DD-PBE0 predicts that substitutional N at the O site in low-density amorphous InGaZnO$_4$ (ρ = 5.53 g/cm³) (originally four-coordinate O site, 2.07 Å to Zn, 2.09 Å to In, 2.15 Å to In, 2.17 Å to Zn) (remark: a learned potential made the glass; not checked against measurements, and a related check on crystals missed; a single hole may be bound too weakly; one site in one model) has a (0/+1) defect level below the bottom of the conduction band of 1.79 eV, a (−1/0) defect level below the bottom of the conduction band of 0.92 eV, a (0/+1) defect level above the top of the valence band of 1.74 eV and a (−1/0) defect level above the top of the valence band of 2.62 eV.